First-principles data

| crystal | symmetry | case | method | remark | result |
|---|---|---|---|---|---|
| hexagonal HgO | - | Bi-for-Hg substitution, 1 in 12 | r²SCAN+rVV10 | - | a-axis length 3.563 Å; unit-cell parameter c 8.760 Å; average bond length at the dopant site (2 nearest neighbors) 2.274 Å; volume change per atom -0.596 % |
| Ga2AlN3 | Cc | Mn-for-Al substitution, 1 in 6 | r²SCAN+rVV10 | - | cell spin magnetic moment 4 Bohr magnetons; maximum local spin moment 3.364 Bohr magnetons |
| ordered Hf0.5Zr0.5Ge | Pmc21 | As-for-Ge substitution (next to 2 Ge, 4 Hf and 3 Zr), 1 in 16 | r²SCAN | - | substitution energy E_sub -0.06 eV |
| Zr3Pd3Zn2Al | Cm | Cu-for-Zn substitution, 1 in 12 | r²SCAN | - | a-axis length 7.132 Å; b-axis length 12.57 Å; unit-cell parameter c 3.483 Å; average bond length at the dopant site (4 nearest neighbors) 2.667 Å; volume change per atom -0.239 % |
| Pb4S3Se | P21/m | - | PET-OMat-S (machine-learned potential) | - | formation energy -0.55 eV/atom |
| Zr8Au | I4/mmm | - | HISS | - | average DOS within approximately ±0.2 eV of the Fermi level 0.873 states/eV per atom |
| TiNbCo6 | P-6m2 | Sn-for-Nb substitution, 1 in 6 | optPBE-vdW | doubtful: it includes the strain energy of another functional's geometry | substitution energy E_sub 1.73 eV |
| Zr2AgSe4 | I41/amd | - | r²SCAN | - | a-axis length 7.919 Å; unit-cell parameter c 11.24 Å |